Formula, Case, Method, Remark, Energy relative to the bulk rutile (P42/mnm) phase without strain [meV per cation], Energy of the equally strained crystal that it was cut from relative to the bulk rutile (P42/mnm) phase without strain [meV per cation]
"free-standing (112)-oriented anatase TiO2 film (I41/amd, 6 cation layers thick)", "biaxial strain ε = +2%, bare surfaces", PBEsol on r2SCAN+rVV10 geometries, not checked against measurements; these methods wrongly put other TiO2 phases below rutile, 213.2, -44.2